When Nb<sub>3</sub>S<sub>4</sub> [P6<sub>3</sub>/m] is calculated with PBEsol (remark: doubtful), the N(E) within ~0.4 eV of E<sub>F</sub> is 0.387 states/eV per atom.
We ran r²SCAN on Ta<sub>2</sub>NbN<sub>3</sub> [P-62c] and found that its N(E) within ~0.4 eV of E<sub>F</sub> is 0.101 states/eV per atom.
When Hf-site Zr in HfFe<sub>2</sub> [Fd-3m] (25% Zr doping) is calculated with PBEsol, the N(E) within ~0.4 eV of E<sub>F</sub> is 0.845 states/eV per atom, the spin polarisation near the Fermi level is -10.13 %, the cell spin magnetic moment is 12.4 μB and the largest local spin magnetic moment μ<sub>spin</sub> is 1.816 μB.
When Hf6ZrMoN4 [Imm2] is calculated with LAK, the N(E) within ~0.4 eV of E<sub>F</sub> is 0.439 states/eV per atom.
We ran WC on W-site Nb in WIrO<sub>4</sub> [P-42<sub>1</sub>m] (25% Nb doping) and found that its N(E) within ~0.4 eV of E<sub>F</sub> is 0.410 states/eV per atom.
We ran vdW-DF2 on NbTaS<sub>2</sub>Se<sub>2</sub> [P3m1] (remark: doubtful) and found that its N(E) within ~0.4 eV of E<sub>F</sub> is 0.673 states/eV per atom.
When a neutral vacant As site in Al<sub>3</sub>N<sub>2</sub>As [Imm2] (periodic cell with 30 atoms) is calculated with PBE+D3, the N(E) within ~0.4 eV of E<sub>F</sub> is 0.108 states/eV per atom.
When C-site B in LiC<sub>6</sub> [Cmmm] (1 out of 24) is calculated with r²SCAN, the N(E) within ~0.4 eV of E<sub>F</sub> is 0.138 states/eV per atom.